Computed values

Formula & Case & Theory & Remark & ΔE$_{pen}$ of the molecule through the layer, relative to the free gas-phase molecule [eV] \\
\hline
AlH(CH$_{3}$)$_{2}$ adsorbed on Al-terminated RuAl(100) precovered with 2.5 ethylcyclopentadienyl (EtCp) per nm² & simulation cell of 1.61 nm² in the surface plane & r²SCAN+rVV10//rev-vdW-DF2 & the search may have missed a lower arrangement of the layer; a rough estimate, and no saddle & 0.72 \\